First-principles data

crystal  space group  system  method  remark  result
orthorhombic YOF  Pnma  at 600 K  r²SCAN  -  third- to second-order force ratio F_3/F_2 in percent at classical thermal displacements 20; percentage contribution of four-phonon processes to the scattering of heat-carrying phonons 10; tunnelling contribution as a percentage of thermal conductivity 12
cubic BaTaO3  Pm-3m  -  r²SCAN  -  scattering efficiency of the most intense Raman band 0 ×10⁻⁹ per cm per sr; differential Raman cross section per unit volume summed over all lines 0 ×10⁻⁹ per cm per sr
rhombohedral Li2TaNbO6  R3  at 600 K  r²SCAN  -  median mean free path (MFP) of heat-conducting phonons 8.5 nm; median phonon group velocity (heat-carrying modes) 3.3 km/s; median τ of heat-carrying phonons 2.3 ps
Sr5In2P6  Pbam  -  r2SCAN+rVV10  without LO-TO splitting  highest phonon wavenumber at q = 0 (without LO–TO splitting) 396 cm^-1